Computed values

Task: estimate the r2SCAN+rVV10 result for ErKS₂ (R-3m, rhombohedral) (evaluated at temperature T = 600 K).
Answer: κ_L,a 3.0 W/m-K, κ_L along b 3.0 W/m-K and κ_L,c 1.6 W/m-K

Q: What does r2SCAN meta-GGA give for Ba2YCu5S6 (C2/m) (at 300 K)?
A: The phononic part of the thermal conductivity is 1.3 W/m-K, the lattice contribution to thermal conductivity in the isotopically pure limit is 1.3 W/m-K, the phonon thermal conductivity for a grain size of 100 nm is 1.0 W/m-K, the phononic thermal diffusivity is 0.68 mm²/s, the heat capacity at constant volume (C_v) is 1.93 MJ/(m³ K) and the anharmonic phonon line width in % of frequency (heat-capacity-weighted average) is 5.7.

Task: estimate the r2SCAN+U result for CoMg₃O₄ (Cmmm, orthorhombic) (evaluated at temperature T = 300 K).
Answer: phononic part of the thermal conductivity 28 W/m-K, lattice contribution to thermal conductivity in the isotopically pure limit 30 W/m-K, phonon thermal conductivity for a grain size of 100 nm 15 W/m-K, phononic thermal diffusivity 8.4 mm²/s, heat capacity at constant volume (C_v) 3.36 MJ/(m³ K) and anharmonic phonon line width in % of frequency (heat-capacity-weighted average) 1.0

Task: estimate the r2SCAN+U result for MnInCrO4 (Imma) (at 600 K).
Answer: κ_L,a 10 W/m-K, κ_L along b 9.7 W/m-K and κ_L,c 9.2 W/m-K

Task: estimate the r2SCAN meta-GGA result for H₆Mg₇O₁₄Si₂ (P6₃, hexagonal) (evaluated at temperature T = 300 K).
Answer: phononic part of the thermal conductivity 4.6 W/m-K, lattice contribution to thermal conductivity in the isotopically pure limit 4.7 W/m-K, phonon thermal conductivity for a grain size of 100 nm 3.6 W/m-K, phononic thermal diffusivity 1.6 mm²/s, heat capacity at constant volume (C_v) 2.87 MJ/(m³ K) and anharmonic phonon line width in % of frequency (heat-capacity-weighted average) 2.1

Q: What does r2SCAN+U give for orthorhombic erbium orthochromite (evaluated at temperature T = 600 K)?
A: The phononic part of the thermal conductivity is 4.3 W/m-K, the lattice contribution to thermal conductivity in the isotopically pure limit is 4.3 W/m-K, the phonon thermal conductivity for a grain size of 100 nm is 3.1 W/m-K, the phononic thermal diffusivity is 1.2 mm²/s, the heat capacity at constant volume (C_v) is 3.57 MJ/(m³ K) and the anharmonic phonon line width in % of frequency (heat-capacity-weighted average) is 3.2.

Task: estimate the r2SCAN+rVV10 result for BaCa₄Te₅ (C2/m, monoclinic) (evaluated at temperature T = 300 K).
Answer: phononic part of the thermal conductivity 3.9 W/m-K, lattice contribution to thermal conductivity in the isotopically pure limit 3.9 W/m-K, phonon thermal conductivity for a grain size of 100 nm 2.5 W/m-K, phononic thermal diffusivity 3.3 mm²/s, heat capacity at constant volume (C_v) 1.18 MJ/(m³ K) and anharmonic phonon line width in % of frequency (heat-capacity-weighted average) 1.6

Q: What does r2SCAN+rVV10 give for RbSnSe2S (P-1) (at 300 K)?
A: The κ_L,a is 1.0 W/m-K, the κ_L along b is 0.42 W/m-K and the κ_L,c is 0.72 W/m-K.

Q: What does r2SCAN+U give for MnRuO4 (I41md) (at 600 K)?
A: The κ_L,a is 11 W/m-K, the κ_L along b is 11 W/m-K and the κ_L,c is 15 W/m-K.

Task: estimate the r2SCAN+rVV10 result for AgZnInTe3 (Cm) (at 300 K).
Answer: phononic part of the thermal conductivity 2.3 W/m-K, lattice contribution to thermal conductivity in the isotopically pure limit 2.3 W/m-K, phonon thermal conductivity for a grain size of 100 nm 1.4 W/m-K, phononic thermal diffusivity 1.8 mm²/s, heat capacity at constant volume (C_v) 1.27 MJ/(m³ K) and anharmonic phonon line width in % of frequency (heat-capacity-weighted average) 2.9

Q: What does r2SCAN meta-GGA give for KLa₂NbO₆ (C2/m, monoclinic) (evaluated at temperature T = 600 K)?
A: The phononic part of the thermal conductivity is 2.2 W/m-K, the lattice contribution to thermal conductivity in the isotopically pure limit is 2.2 W/m-K, the phonon thermal conductivity for a grain size of 100 nm is 1.9 W/m-K, the phononic thermal diffusivity is 0.89 mm²/s, the heat capacity at constant volume (C_v) is 2.48 MJ/(m³ K) and the anharmonic phonon line width in % of frequency (heat-capacity-weighted average) is 5.3.

Q: What does r2SCAN+rVV10 give for Mn₃PS₈ (R-3m, rhombohedral) (evaluated at temperature T = 600 K)?
A: The phononic part of the thermal conductivity is 14 W/m-K, the lattice contribution to thermal conductivity in the isotopically pure limit is 14 W/m-K, the phonon thermal conductivity for a grain size of 100 nm is 9.8 W/m-K, the phononic thermal diffusivity is 6.6 mm²/s, the heat capacity at constant volume (C_v) is 2.18 MJ/(m³ K) and the anharmonic phonon line width in % of frequency (heat-capacity-weighted average) is 0.98.

Q: What does r2SCAN+rVV10 give for SbSe₃Y (P2₁/m, monoclinic) (evaluated at temperature T = 600 K)?
A: The phononic part of the thermal conductivity is 1.6 W/m-K, the lattice contribution to thermal conductivity in the isotopically pure limit is 1.6 W/m-K, the phonon thermal conductivity for a grain size of 100 nm is 1.2 W/m-K, the phononic thermal diffusivity is 1.1 mm²/s, the heat capacity at constant volume (C_v) is 1.45 MJ/(m³ K) and the anharmonic phonon line width in % of frequency (heat-capacity-weighted average) is 3.2.

Task: estimate the r2SCAN meta-GGA result for BaGa₂O₃S (Imm2, orthorhombic) (evaluated at temperature T = 300 K).
Answer: κ_L,a 2.1 W/m-K, κ_L along b 1.3 W/m-K and κ_L,c 1.7 W/m-K

Q: What does r2SCAN meta-GGA give for La2MgSiO6 (R-3) (at 300 K)?
A: The κ_L,a is 5.1 W/m-K, the κ_L along b is 5.1 W/m-K and the κ_L,c is 6.0 W/m-K.

Task: estimate the r2SCAN+rVV10 result for Ba₃CaSr₂Te₆ (C2/m, monoclinic) (evaluated at temperature T = 600 K).
Answer: phononic part of the thermal conductivity 2.3 W/m-K, lattice contribution to thermal conductivity in the isotopically pure limit 2.3 W/m-K, phonon thermal conductivity for a grain size of 100 nm 1.8 W/m-K, phononic thermal diffusivity 2.2 mm²/s, heat capacity at constant volume (C_v) 1.05 MJ/(m³ K) and anharmonic phonon line width in % of frequency (heat-capacity-weighted average) 3.1

Task: estimate the r2SCAN meta-GGA result for N₇OTi₈ (Fm-3m, cubic) (evaluated at temperature T = 600 K) (remark: metallic, and in good metals electrons carry most of the heat; by r2SCAN, their part is 23 W/(m K) at 300 K; the lattice part leaves out scattering by electrons, so may be too high).
Answer: phononic part of the thermal conductivity 17 W/m-K, lattice contribution to thermal conductivity in the isotopically pure limit 17 W/m-K, phonon thermal conductivity for a grain size of 100 nm 9.3 W/m-K, phononic thermal diffusivity 4.2 mm²/s, heat capacity at constant volume (C_v) 4.00 MJ/(m³ K) and anharmonic phonon line width in % of frequency (heat-capacity-weighted average) 3.1

Q: What does r2SCAN meta-GGA give for AlLaSe₂ (Pm, monoclinic) (evaluated at temperature T = 600 K)?
A: The phononic part of the thermal conductivity is 2.8 W/m-K, the lattice contribution to thermal conductivity in the isotopically pure limit is 2.8 W/m-K, the phonon thermal conductivity for a grain size of 100 nm is 2.2 W/m-K, the phononic thermal diffusivity is 1.7 mm²/s, the heat capacity at constant volume (C_v) is 1.64 MJ/(m³ K) and the anharmonic phonon line width in % of frequency (heat-capacity-weighted average) is 2.4.

Task: estimate the r2SCAN+rVV10 result for Sr3BiP (Pnma) (at 600 K).
Answer: κ_L,a 0.47 W/m-K, κ_L along b 0.51 W/m-K and κ_L,c 0.42 W/m-K

Task: estimate the r2SCAN meta-GGA result for O₆PdPt₂Sr (Cmmm, orthorhombic) (evaluated at temperature T = 600 K).
Answer: phononic part of the thermal conductivity 17 W/m-K, lattice contribution to thermal conductivity in the isotopically pure limit 17 W/m-K, phonon thermal conductivity for a grain size of 100 nm 9.9 W/m-K, phononic thermal diffusivity 5.5 mm²/s, heat capacity at constant volume (C_v) 3.11 MJ/(m³ K) and anharmonic phonon line width in % of frequency (heat-capacity-weighted average) 1.1

Task: estimate the r2SCAN+U result for BaCrO₈P₂ (C2/m, monoclinic) (evaluated at temperature T = 600 K).
Answer: κ_L,a 1.6 W/m-K, κ_L along b 2.6 W/m-K and κ_L,c 1.1 W/m-K

Task: estimate the r2SCAN+rVV10 result for BaMgPSbSr (Cmc2₁, orthorhombic) (evaluated at temperature T = 600 K).
Answer: κ_L,a 2.1 W/m-K, κ_L along b 0.94 W/m-K and κ_L,c 1.2 W/m-K

Q: What does r2SCAN+U give for O3-lithium chromite (evaluated at temperature T = 300 K)?
A: The κ_L,a is 20 W/m-K, the κ_L along b is 20 W/m-K and the κ_L,c is 5.4 W/m-K.

Task: estimate the r2SCAN meta-GGA result for ErSF (P4/nmm) (at 300 K).
Answer: phononic part of the thermal conductivity 5.0 W/m-K, lattice contribution to thermal conductivity in the isotopically pure limit 5.0 W/m-K, phonon thermal conductivity for a grain size of 100 nm 3.6 W/m-K, phononic thermal diffusivity 2.1 mm²/s, heat capacity at constant volume (C_v) 2.38 MJ/(m³ K) and anharmonic phonon line width in % of frequency (heat-capacity-weighted average) 2.6